Simulation summary

[GGA-PBE] (11-20) NiAs-type AlAs surface, slab thickness = 5.6 Å (remark: doubtful: it includes the strain energy of another functional's geometry): surface energy = 0.74 J/m²
[GGA-PBE] (110) ordered Hf₀.₅Ti₀.₅N surface (P4/mmm, #123), slab thickness = 6.6 Å (remark: doubtful: it includes the strain energy of another functional's geometry): surface energy = 1.36 J/m²